First-principles data

r2SCAN run on Y_Hf in the TiN(001)–m-HfO2(010)–TiN(001) capacitor stack, 2.8 Å from the electrode's outer plane at interface 1, at a site bonded to 7 O, 9.4×10¹³ per cm² (remark: one site in one model; only its sign was checked against measurements) finished: ΔSBH for electrons (positive = increase in effective work function) = 0.25 eV